First-principles data

ωB97M-V/SMD//B3LYP-D4 gives the third transition state in the aqueous cleavage of the Ti-O bond of Ti(OH)3-OSi(OH)3 (a cluster model of a silicate of Ti) by HF (3 further explicit waters, etchant at 1 mol/L, a path on which the metal first binds the new group; at this point: Ti-O breaks) an intrinsic atomic orbital charge on the central Ti of 1.43 e.